Simulation summary

crystal & space group & system & experiment & theory & remark & result \\
\hline
RuNbTa$_2$ & Fm$\bar{3}$m & (110) surface plane & - & r²SCAN & - & surface energy γ 2.67 J m⁻² \\
Al$_2$AcPrO$_6$ & R32 & - & - & HSE & 4f levels left out & theoretical energy gap 5.21 eV \\
ZnBi$_8$Sr$_3$O$_{24}$ & P$\bar{3}$1m & - & - & r²SCAN+rVV10 & - & cell volume per atom 14.9 Å^3/atom \\
GaMoB & Cmcm & (170) surface plane & - & r²SCAN & - & work function 4.45 eV \\
MoAs$_2$Se & P$\bar{1}$ & - & - & r²SCAN & - & elastic shear modulus 43 GPa; Young's modulus 105 GPa \\
ThPd$_2$La$_4$Te$_8$ & C2 & (10$\bar{1}$) surface plane & - & the study of adsorption in HSE06+D4 (starting from r²SCAN+rVV10's structures) & - & adsorption energy E$_{ads}$ of CO calculated using HSE06 with the D4 dispersion correction -0.50 eV \\
Mg$_4$Ca$_5$N$_6$ & C2/m & (001) surface plane & - & r²SCAN & - & ionization energy 2.66 eV \\
Ru$_3$RhTl$_4$O$_{14}$ & Pmma & - & - & HSE & - & theoretical energy gap 0.00 eV \\
SrWO4 & P21/c & - & SrWO4 (I41/a): bulk modulus 64 GPa & r²SCAN & - & bulk modulus B 55 GPa \\
ordered Mg$_{0.25}$Zn$_{0.75}$O & Pmn2$_1$ & - & - & r²SCAN+rVV10 & - & ΔE$_f$ -1.98 eV atom⁻¹ \\
LaBiO3 & C2/m & - & - & r²SCAN+U & - & ΔE$_f$ -2.59 eV atom⁻¹ \\
Ni$_2$LaH$_6$ & P6/mmm & (10$\bar{1}$1) surface plane & - & r²SCAN & on (10−11), nearest to Ni & r2SCAN activation energy for dissociation of adsorbed H$_2$ 1.00 eV; activation barrier E$_a$ for dissociative adsorption of H$_2$(g) calculated with the r2SCAN functional 0.88 eV; E$_{FS}$(H$_2$ dissociation, adjacent fragments, r²SCAN) 0.07 eV; r2SCAN TS energy for H$_2$ dissociation relative to the gas-phase molecule and clean surface 0.88 eV \\